{"compound": "net ALD reaction MoCl₄(g) + 2/3 Al(CH₃)₃(g) → Mo(s) + 2 CH₃Cl(g) + 2/3 AlCl₃(g)", "method": "ωB97M(2) with measured sublimation enthalpies", "remark": "the same calculation in ωB97M-V missed its lab check", "reaction enthalpy at 298 K [eV]": -1.79}
{"compound": "reaction NbH3Cp2(g) + 8 SiH3Cl(g) → NbSi2(s) + 2 cyclo[CH(SiH3)CHCHCHCH](g) + 4 SiCl2(g) + 21/2 H2(g)", "method": "CCSD(T) with measured sublimation enthalpies and rev-vdW-DF2's formation energy of the solid", "reaction enthalpy at 298 K [eV]": 4.80}
{"compound": "the reaction Ru(PF3)5(g) + 5/3 O3(g) → Ru(s) + 5 POF3(g)", "method": "ωB97M-V with measured sublimation enthalpies", "remark": "this method missed its lab check", "reaction enthalpy at 298 K [eV]": -15.53}
{"compound": "the reaction 3 Rh(acac)(CO)2(g) + 4 SiH4(g) → Rh3Si4(s) + 3 CH3CCH(g) + 3 CH2CO(g) + 6 CO(g) + 13/2 H2(g) + 3 H2O(g)", "system": "acac: acetylacetonate", "method": "CCSD(T) with measured sublimation enthalpies and rev-vdW-DF2's formation energy of the solid", "reaction enthalpy at 298 K [eV]": 3.83}